DFT-r2SCAN gives a P substitutional on Se (site 2 of 3) in Cd8SSe3Te4 in No. 156 (1 out of 9) an energy of substitution of 2.09 eV.
r2SCAN+D4 predicts that potassium polonide(111) in No. 225 (slab thickness = 14.3 Å) (remark: doubtful: it includes the strain energy of another functional's geometry) has a surface energy γ of 0.16 J/m^2.
DFT-HSE06 predicts that a neutral Au vacancy (site 3 of 5) in Au5Ag in Amm2 (36-atom cell, Ag-rich) (remark: doubtful: it includes the strain energy of another functional's geometry) has a formation enthalpy of 0.73 eV.
HSEsol predicts that Ir substituting for Ta in alpha-Ta2C in P-3m1 (16.7% Ir) has a DOS within ~0.4 eV of EF of 0.352 states/eV per atom.
DFT-PBEsol gives the (010) surface of Mg2Cd2ZnS5 in Cm (6.0 Å film) an ionisation energy of 6.06 eV.
DFT-PBEsol gives In2GaNSb2 in No. 156 a lowest Γ-point phonon frequency excluding acoustic modes (imaginary reported as negative) of 30.00 1/cm.
DFT-r2SCAN predicts that Hf2MnO3 in P-62c has a DOS within ~0.4 eV of EF of 0.221 states/eV per atom, a largest atomic spin magnetic moment of 3.969 μ_B and an enthalpy of mixing ΔH_mix from the P-62m end members HfO and MnO of -19.63 meV atom⁻¹.
SG4 gives an In substitutional on Ge in Ti5GeSb2 in No. 15 (1 out of 4) a DOS within ~0.4 eV of EF of 0.927 states/eV per atom.
N12 predicts that a Ta substitutional on Ag (5-fold site) in Ag6SiSO8 in No. 141 (1 out of 12) (remark: doubtful: it includes the strain energy of another functional's geometry) has an energy of substitution of -1.91 eV.
r2SCAN+rVV10 gives neutral interstitial Hf in MgHfNi2Bi2 in No. 43 (supercell of 24 atoms) (remark: doubtful: the moment doesn't fit the electron count, so bands are partly filled on this k-mesh) a calculated gap between the highest occupied and lowest unoccupied levels of 0.000 eV.
HSEsol predicts that a 2D slab of HfSn4S9Se in No. 8 (2L) has an ionisation energy of 6.84 eV.
DFT-HSE06 gives a neutral H interstitial in GaAl7P7As in Cm (32-atom cell, from the pure elements) (remark: doubtful: it includes the strain energy of another functional's geometry) a formation enthalpy of 2.03 eV.
DFT-r2SCAN predicts that Ti6Ru5Ir(001) in No. 71 (slab thickness = 19.4 Å) has a DOS within ~0.2 eV of EF of 0.479 states/eV per atom.
DFT-PBEsol gives a (001)-oriented surface of avogadrite (potassium tetrafluoroborate) (slab thickness = 10.5 Å) a surface energy γ of 0.13 J/m^2.
DFT-r2SCAN gives a neutral Zn vacancy (site 2 of 3) in Mg4ScZn5 in P4/mmm (40-atom cell, from the pure elements) a formation enthalpy of 1.09 eV.
HISS gives a Pt substitutional on Ir in D019 MoIr3 (1 out of 18) a DOS within ~0.4 eV of EF of 0.463 states/eV per atom.
r2SCAN+D3(BJ)+SOC predicts that Ca4Ag2ZnGa in No. 166 has a calculated bandgap of 0.00 eV.
PBEsol+DMFT gives a neutral S-on-Ta antisite (site 1 of 2) in Ta2MoVS8 in Pmm2 (24-atom cell) a maximum long-time d-shell magnetic moment in the paramagnetic phase of 0.831 μ_B and a largest instantaneous d-shell magnetic moment of 1.927 μ_B.
r2SCAN+SOC gives SrAg3Ga in No. 107 a DOS within ~0.2 eV of EF of 0.447 states/eV per atom.
AM05 gives Pb substituting for Sb in Ni3Sb in Pm-3n (1 in 8) (remark: doubtful: it includes the strain energy of another functional's geometry) an energy of substitution of 1.53 eV.
r2SCAN0 gives La2Ni2O5 in No. 84 a calculated bandgap of 4.64 eV.
DFT-PBEsol predicts that neutral interstitial Li in Li2MgCdBi2 in No. 115 (pure-element reservoirs, 24-atom supercell) (remark: doubtful) has a formation enthalpy of -0.16 eV.
DFT-PBEsol predicts that a Ca substitutional on Y (17-fold site) in YSi3 in No. 139 (1 out of 8) (remark: doubtful) has an energy of substitution of 0.72 eV.
WC predicts that MgYIr4 in No. 216 has a DOS within ~0.4 eV of EF of 0.827 states/eV per atom.
SOGGA predicts that InAlO3(11-20) in No. 161 (slab thickness = 10.3 Å) has an ionisation energy of 6.53 eV.
DFT-r2SCAN gives the neutral Fe vacancy in Ti2FeCoSb2 in No. 122 (supercell of 24 atoms) an average outward displacement of the defect's nearest neighbors of -0.020 Å and a maximum host-atom displacement Δr_max of 0.060 Å.
rMS-RPBEl predicts that Mg2LaZn2 in No. 139 (remark: doubtful: it includes the strain energy of another functional's geometry) has an E_f of -0.24 eV/atom.
DFT-r2SCAN predicts that a (001) slab of La2SnO (approximately 9 Å thick, indexed in the ordered unit cell, with Y on the outermost La sites) has a DOS within ~0.2 eV of EF of 0.227 states/eV per atom.
r2SCAN+SOC gives Pb5S2SeTe2(010) in No. 12 (slab thickness = 8.7 Å) (remark: doubtful: it includes the strain energy of another functional's geometry) a surface energy γ of 0.22 J/m^2.
mBEEF gives neutral Hf on the Cu site in HfTiNi2Cu2Ga2 in No. 115 (pure-element reservoirs, 32-atom supercell) (remark: doubtful: it includes the strain energy of another functional's geometry) a formation enthalpy of 1.37 eV.
r2SCAN+rVV10 gives the (001) surface of Hf4NbN4 in I4/m (9.1 Å film) (remark: doubtful: it includes the strain energy of another functional's geometry) a surface energy γ of 2.05 J/m^2.
r2SCAN+D3(BJ)-ATM predicts that Zn2NI in No. 62 has a cell volume per atom of 19.5 Å3/atom.